Simulation summary

formula; symmetry; case; method; theoretical band-gap energy [eV]
Si2Te2I; P-1; sheet, 1 layer; HSE06+D3; 2.17
InGaAlAs3; P3m1; (11-20) surface, 10.3 Å film; r2SCAN; 1.17
YGe3; Cmcm; (110) surface, 7.8 Å film; r2SCAN; 0.00
ZnHgSeTe; Pmn21, No. 31; (1 1 0) slab, film 7.7 angstroms in thickness; WC; 1.19
AlAg2; P21/m, No. 11; (0 1 0) slab, film 10.4 angstroms in thickness; LDA; 0.00
NiCoB; Fdd2, No. 43; -; HSEsol; 0.00
ordered Hf0.25Zr1.75O; Cm, No. 8; -; r2SCAN; 0.00
MoV2Ti; F-43m, No. 216; (1 1 0) slab, film 6.5 angstroms in thickness; LDA; 0.00
CaCu4Zn4; I4/m; -; vdW-DF-cx; 0.00
Cu2MnSiS4; I-42m; (100) surface, 7.9 Å film; HISS; 0.25
NiGeP3; Cc, No. 9; (0 1 0) slab, film 5.3 angstroms in thickness; HISS; 0.00
GaNi2Sc3; P4/mmm, No. 123; (1 1 0) slab, film 11.2 angstroms in thickness; HSE06; 0.00
Ga8Sn; I4/mmm; (110) surface, 6.1 Å film; PBEsol; 0.00
XA-type CoFe2Si; -; -; PBEsol+SOC; 0.00
RhRu5Ta6; C2/m, No. 12; (1 0 0) slab, film 18.7 angstroms in thickness; HSE06; 0.00
MnCuGa; P-62m; (10-10) surface, 20.1 Å film; mBEEF; 0.00
In4ZnCa5; P4/mmm, No. 123; (1 1 0) slab, film 10.7 angstroms in thickness; HSE06; 0.00
ScOBr; Pmmn; -; HSEsol; 4.74
AlGaTe3; Cc, No. 9; -; HLE17; 1.06
SnAu8; I4/mmm, No. 139; (0 0 1) slab, film 4.1 angstroms in thickness; r2SCAN; 0.00
Ti3PdAl2; -; (100) film, about 10 Å thick ({110} on the underlying tetragonal axes), with In for the outermost Al; PBEsol+DMFT; 0.00
layered antiperovskite Na4OI2; -; (1 0 0) slab, film 6.9 angstroms in thickness; HISS; 3.80
Rh2NdB2C; I4/mmm, No. 139; (1 0 0) slab, film 3.8 angstroms in thickness; PBEsol; 0.00
Au3AgSn2; Cmcm; (010) surface, 7.6 Å film; r²SCAN+SOC; 0.00
MgZnS2; Pnma; (001) surface, 6.9 Å film; HSE06; 3.82
Zn2Mg2Te3Se; Pm, No. 6; -; HSE06; 2.46
ordered Cs0.2Rb0.8Br; I4/mmm, No. 139; (1 1 0) slab, film 13.9 angstroms in thickness; mBEEF; 4.96
SnNb4Ca4Ge3; Amm2, No. 38; -; HSE06; 0.00
Al3AuY3Ge2; P-62m, No. 189; (10-10) slab, film 18.1 angstroms in thickness; r²SCAN+SOC; 0.00
Ga2SiO5; Cmcm, No. 63; -; evGW@r²SCAN; 6.41
Mg2CuAl; P4mm; (110) surface, 8.5 Å film; HSE06; 0.00
AlCu2Ta; P4mm, No. 99; (1 1 0) slab, film 6.0 angstroms in thickness; HISS; 0.00